In-Ga-Zn oxide (amorphous, 1:4:1 metal atomic ratio), O atom (bonded to 3 Ga; 3.18 Å from the defect) at an O vacancy (charge 0; the missing O was bonded to 3 Ga; nearest metals Ga at 1.4 Å, Ga at 1.6 Å, Ga at 2.1 Å, Ga at 2.8 Å and Ga at 3.4 Å); r²SCAN (remark: such values missed their lab check; a learned potential made the glass); electric quadrupole coupling constant C_Q of the O-17 nucleus: 5.44 MHz; asymmetry parameter of the nuclear quadrupole interaction: 0.40